AlCuLiPt4Zn(1 1 2) in #123 by r2SCAN (remark: on (112), with the saddle 0.19 eV below the gas) → H2O dissociation barrier starting from the gas-phase molecule at the r2SCAN level 0.00 eV